Computed values

[r2SCAN meta-GGA] GaBNP (space group Pmc21), Si substituting for B, 1 in 8: energy of substitution = 0.60 eV
[r²SCAN+rVV10] Ga₂Cu₂ScMg (space group P-3m1), neutral Mg antisite on the Cu site (Mg_{Cu}), supercell of 36 atoms: electronic DOS in a window of about ±0.4 eV centered on the Fermi energy = 0.376 states/eV per atom
[r²SCAN+SOC] Ta3Nb2W5 (space group P2/m), (110) surface, 9.5 Å film: E_vac − EF = 3.99 eV
[r2SCAN meta-GGA] Li₁₄P₂N₆O₃ (space group P-3), neutral N vacancy (V_{N}), supercell of 25 atoms: cell spin magnetic moment = 1 μ_B, largest local magnetic moment (spin contribution) = 0.066 μ_B